According to SevenNet-0 (machine-learned potential), a Hf-on-Nb substitution (site 1 of 3) in Nb3Ta5C2N2 (P3m1) (1 in 12) has an energy of substitution of -0.56 eV.

According to optPBE-vdW, Ag substituting for Au (next to 2 In and 4 Sn) in Au4InSn5 (C2/m) (1 in 20) (remark: doubtful: it includes the strain energy of another functional's geometry) has an energy of substitution of 0.56 eV.

At the DFT-HSE06 level, Pd2PtMg (P4/mmm) shows a density of states within about 0.4 eV of the Fermi energy of 0.587 states/eV per atom.

At the PET-OMAD-S (machine-learned potential) level, a neutral Ru vacancy defect (next to 6 Ru, 7 Si and 1 Ti) in Ru6TiSi5 (C2/m) (36-atom cell, from the pure elements) shows an energy of formation of 2.24 eV.

According to DFT-PBEsol, a neutral Zn vacancy defect in Al6Ga3Zn2 (R-3m) (44-atom cell) has a density of states within about 0.4 eV of the Fermi energy of 0.352 states/eV per atom.

At the DFT-r2SCAN level, a Pd2Pt3Ba8(110) slab (C2/m) (7.6 Å film) shows a mean NN distance of 3.038 angstrom, a slab thickness between the outermost nuclei of 5.687 angstrom and a min. internuclear distance of 2.975 angstrom.

At the BLYP level, In2AuLa3Mg3 (P-62m) shows a density of states within about 0.2 eV of the Fermi energy of 0.913 states/eV per atom.

At the DFT (LDA) level, a neutral Ir vacancy in TiIr2Cu (P4/mmm) (32-atom cell) shows a density of states within about 0.4 eV of the Fermi energy of 0.704 states/eV per atom.

At the PET-OMat-S (machine-learned potential) level, a Nb2TaO6(001) slab (P42/mnm) (17.5 Å film) shows a surface energy per unit area of 1.07 J/m².

According to DFT-HSE06, a La5As4Bi(110) slab (I4/mmm) (12.4 Å film) has a vacuum work function of 3.85 eV.

According to DFT-r2SCAN, a neutral B vacancy defect in RaB2PbO6 (R-3) (30-atom cell, from the pure elements) has an energy of formation of 10.43 eV.

According to DFT-PBEsol, Hg2Mg2SeTe3 (Cm) has a mean atomic volume of 32.4 Å³ per atom.

At the PET-OMat-S (machine-learned potential) level, Fe substituting for Co in CoNiB (Fdd2) (1 in 8) shows an energy of substitution of 0.26 eV.

At the SevenNet-0 (machine-learned potential) level, a Zn-on-Mn substitution in MnCrAs (P4/nmm) (1 in 8) (remark: doubtful) shows an energy of substitution of 0.42 eV.

At the SOGGA level, CoAl6Ge2 (P-62m) shows a density of states within about 0.2 eV of the Fermi energy of 0.235 states/eV per atom.

At the SevenNet-l3i5+D3(BJ) (machine-learned potential) level, In2Ga2Te3S3 (Cm) shows an incompressibility of 28 GPa.